A surface F atom (bonded to 3 Y; 0.2 Å below the surface's top heavy atom; one of 3 alike) of fluorinated bixbyite Y2O3(111) surface (3.1 bridging F/nm²) was studied in r²SCAN+rVV10, where its minimum F–Y bond length equals 2.33 Å and its distance from F to its farthest bonded Y neighbor equals 2.43 Å.